crystal  space group  case  functional  remark  result
monoclinic HfO2  P21/c  S on O's site next to Sr on Hf's site, charge 0, on the O site with 3 Hf at 2.04 to 2.14 Å, atom: Sr with 6 O at 2.26 to 2.48 Å and 1 S at 2.72 Å, part of the defect  r2SCAN ΔSCF  such values missed their lab check, which had only other elements  core-level Sr 3d binding-energy shift (relative to Sr on Hf's site at charge -2) 1.06 eV; initial-state part of the Sr 3d shift (relative to Sr on Hf's site at charge -2) 1.15 eV; final-state (screening) part of the Sr 3d shift (relative to Sr on Hf's site at charge -2) -0.09 eV
rhombohedral perovskite lanthanum aluminate  -  Sr replacing La neighboring Hf replacing Al, charge 0, atom: Sr with 12 O at 2.54 to 3.00 Å and 2 Al at 3.18 to 3.24 Å, part of the defect  HSE06 ΔSCF on r2SCAN geometries  such values missed their lab check, which had only other elements  core-level Sr 3d binding-energy shift (relative to Sr on La's site at charge -1) 0.23 eV
monoclinic zirconia  -  Sr replacing Zr neighboring Al replacing Zr, charge -3, atom: Sr with 7 O at 2.30 to 2.57 Å, part of the defect  PBEsol ΔSCF on r2SCAN geometries  such values missed their lab check, which had only other elements  core-level Sr 3d binding-energy shift (relative to Sr on Zr's site at charge -2) 0.20 eV